Simulation summary

Crystal  Symmetry  Theory  Result
ZrO2  P42/nmc  r²SCAN  mean on site force constant (Zr) 319 N/m; mean on site force constant (O) 216 N/m
CdZn7Se8  F-43m  r²SCAN  mean on site force constant (Cd) 110 N/m; mean on site force constant (Zn) 94 N/m; mean on site force constant (Se) 136 N/m
quadruple perovskite YCu3Fe4O12  Im-3  r²SCAN+U  mean on site force constant (Y) 108 N/m; mean on site force constant (Cu) 360 N/m; mean on site force constant (Fe) 243 N/m; mean on site force constant (O) 206 N/m
MnTaWO6  P42nm  r²SCAN+U  mean on site force constant (Mn) 141 N/m; mean on site force constant (Ta) 439 N/m; mean on site force constant (W) 506 N/m; mean on site force constant (O) 223 N/m
stronadelphite (strontium fluorapatite)  -  r²SCAN  mean on site force constant (Sr) 122 N/m; mean on site force constant (P) 1019 N/m; mean on site force constant (O) 317 N/m; mean on site force constant (F) 72 N/m
LaOTeSe2  P4/nmm  r²SCAN  mean on site force constant (La) 166 N/m; mean on site force constant (O) 123 N/m; mean on site force constant (Te) 102 N/m; mean on site force constant (Se) 73 N/m
Cs3RhO3  Cmcm  r²SCAN+rVV10  mean on site force constant (Cs) 41 N/m; mean on site force constant (Rh) 459 N/m; mean on site force constant (O) 159 N/m
L12 VPd3  -  r²SCAN  mean on site force constant (V) 89 N/m; mean on site force constant (Pd) 140 N/m
rock-salt RbBr  Fm-3m  r²SCAN+rVV10  mean on site force constant (Rb) 30 N/m; mean on site force constant (Br) 29 N/m
Ba4MgSi2N6  Fddd  r²SCAN  mean on site force constant (Ba) 91 N/m; mean on site force constant (Mg) 144 N/m; mean on site force constant (Si) 496 N/m; mean on site force constant (N) 219 N/m
CaHf4(PO4)6  R-3  r²SCAN  mean on site force constant (Ca) 85 N/m; mean on site force constant (Hf) 429 N/m; mean on site force constant (P) 1033 N/m; mean on site force constant (O) 361 N/m
BaNbVO6  P3  r²SCAN  mean on site force constant (Ba) 79 N/m; mean on site force constant (Nb) 556 N/m; mean on site force constant (V) 507 N/m; mean on site force constant (O) 224 N/m
Ni2Ge3O8  C2/m  r²SCAN+U  mean on site force constant (Ni) 196 N/m; mean on site force constant (Ge) 446 N/m; mean on site force constant (O) 266 N/m
Pt2SnS6  C2/m  r²SCAN+rVV10  mean on site force constant (Pt) 363 N/m; mean on site force constant (Sn) 193 N/m; mean on site force constant (S) 163 N/m
Na2BaAl4Si4O16  Iba2  r²SCAN  mean on site force constant (Na) 45 N/m; mean on site force constant (Ba) 109 N/m; mean on site force constant (Al) 474 N/m; mean on site force constant (Si) 769 N/m; mean on site force constant (O) 343 N/m
TaCrP  Pnma  r²SCAN  mean on site force constant (Ta) 206 N/m; mean on site force constant (Cr) 244 N/m; mean on site force constant (P) 250 N/m